Calculated properties

S substituting for Mo at the coincidence interface of tetragonal MoSi2(110) with Ru(0001) (substituting on the most open Mo site, one solute atom per 1.24 nm², matched at 7:19 surface cells, rotated by 4.2°, Ru strained by 1.6% and 1.3%) was studied in DFT-r2SCAN (remark: not checked against measurements; an idealized interface, with no sites tried inside the Ru), where its E_seg relative to a substitutional site in bulk MoSi₂ (negative if bound) equals -3.17 eV.